Within r2SCAN, KAlSiO₄ (#146) is found to have a total magnetic moment per atom of 0.00 Bohr magnetons per atom.

Within r2SCAN, KLi₂NbO₄ (#121) is found to have a total magnetic moment per atom of 0.00 Bohr magnetons per atom.

Within r²SCAN+rVV10, B2SeS (Pmn21) is found to have a total magnetic moment per atom of 0.00 Bohr magnetons per atom.

Within HSE06, B2O3 (P-4n2) is found to have a total magnetic moment per atom of 0.00 Bohr magnetons per atom.

Within r2SCAN, Mn₂CrTaO₆ (#146) is found to have a total magnetic moment per atom of 0.00 Bohr magnetons per atom.

(H3O)YF4 (Cc) was studied in PBE, where its total magnetic moment per atom equals 0.00 Bohr magnetons per atom.

AuVS₂ (#160) was studied in r2SCAN, where its total magnetic moment per atom equals 0.00 Bohr magnetons per atom.

Within r2SCAN, GdYbO₂F (#164) is found to have a total magnetic moment per atom of 0.00 Bohr magnetons per atom.